{"formula": "PtSnS2Se2", "case": "two-dimensional (2D) nanosheet", "xc": "PBE0@PBE", "remark": "doubtful", "EA [eV]": 4.05}
{"formula": "InSe", "case": "two-dimensional (2D) nanosheet", "xc": "PBEsol", "EA [eV]": 4.37}
{"formula": "Sn2SeS3", "case": "two-dimensional (2D) nanosheet, biaxially strained in plane by +3%", "xc": "revPBE", "EA [eV]": 5.28}
{"formula": "Sc2SeTe2", "case": "two-dimensional (2D) nanosheet", "xc": "PBE", "remark": "doubtful", "EA [eV]": 4.62}
{"formula": "GeSb2Se4", "case": "two-dimensional (2D) nanosheet", "xc": "PBE", "remark": "doubtful", "EA [eV]": 4.84}
{"formula": "PbSe", "case": "two-dimensional (2D) nanosheet", "xc": "PBE", "EA [eV]": 3.24}
{"formula": "GeSe", "case": "two-dimensional (2D) nanosheet, biaxially strained in plane by -1.5%", "xc": "PBE", "EA [eV]": 3.68}
{"formula": "Mo2S3Se", "case": "two-dimensional (2D) nanosheet, biaxially strained in plane by +2%", "xc": "SCAN", "remark": "doubtful", "EA [eV]": 4.82}
{"formula": "Bi3GaIn2S9", "case": "two-dimensional (2D) nanosheet", "xc": "PBE", "remark": "doubtful", "EA [eV]": 5.20}
{"formula": "BiSbTe3", "case": "two-dimensional (2D) nanosheet, biaxially strained in plane by +3%", "xc": "rSCAN", "EA [eV]": 4.76}
{"formula": "BiSBr", "case": "two-dimensional (2D) nanosheet, biaxially strained in plane by +0.75%", "xc": "PBEsol", "EA [eV]": 5.14}
{"formula": "In2Sc2SeTe5", "case": "two-dimensional (2D) nanosheet", "xc": "PBE", "remark": "doubtful", "EA [eV]": 5.18}